r2SCAN meta-GGA gives AgCrTiS$_4$ (space group P2/m, No. 10) a gap slope with pressure of -42.4 meV/GPa, a theoretical gap slope with log volume of 2.56 eV, a theoretical least direct gap slope with log volume of 2.56 eV, a log moment slope with log volume of 0.18 and a hydrostatic bulk modulus of 60.4 GPa.
r2SCAN meta-GGA gives BaGa$_2$Si$_2$ (space group Cmcm, No. 63) a volume of 22.9 Å³ per atom.
r2SCAN+rVV10 gives Cs$_2$PdAt$_6$ (space group Fm$\bar{3}$m, No. 225) a states at the Fermi level per eV per atom of its element (Pd 4d) of 0.15 and a states at the Fermi level per eV per atom of its element (At 6p) of 0.47.
r2SCAN meta-GGA gives SrZnGe$_3$ (space group I4mm, No. 107) a mean interband ε2 from 800 to 2500 nm of 21.
r2SCAN+rVV10 predicts that C$_9$H$_{18}$N$_2$O$_3$S (space group P$\bar{1}$, No. 2) has a formation energy of -0.31 eV per atom.
r2SCAN+U gives Ba$_2$SrCr$_2$O$_6$ (space group I4/mmm, No. 139) a bulk over shear modulus of 1.86, a longitudinal sound speed of 5.84 km/s, a transverse sound speed of 3.27 km/s, a mean sound speed of 3.64 km/s, a Debye temperature of 442 K and a minimum lattice thermal conductivity of 1.1 W/(m K).
r2SCAN+rVV10 gives PuSeI (space group Pmmn, No. 59) a hole density of states mass of 4.8 m_e, an effective density of valence states at 300 K of 2.6e+20 per cm³ and a distance to the next valence band of its spin of 0.01 eV.
r2SCAN meta-GGA gives SrIrAl5 (space group P4/mmm) a nearest neighbours (Ir–Al) of 2.56 Å and a nearest neighbours (Sr–Al) of 3.09 Å.